compound; case; theory; remark; initial-state O 1s core-level shift (CLS) from the mean O binding energy in the defect-free film [eV]; initial-state contribution to the O 1s binding energy shift, referenced to the same atom with no defect present [eV]
amorphous InGaZnO4; "O atom (bonded to 2 Ga and 1 Zn; 2.96 Å from the defect) at an O vacancy holding one H (charge +1; as H on metal; the missing O was bonded to 1 In, 2 Ga and 1 Zn; nearest metals Ga at 1.8 Å, Zn at 2.1 Å, In at 2.3 Å, Ga at 2.3 Å and Ga at 3.4 Å)"; r²SCAN; "not checked against measurements; a learned potential made the glass; without the cell's charged background, about 0.2 eV higher per unit of positive charge; with the core hole its sign may differ"; -0.08; 0.07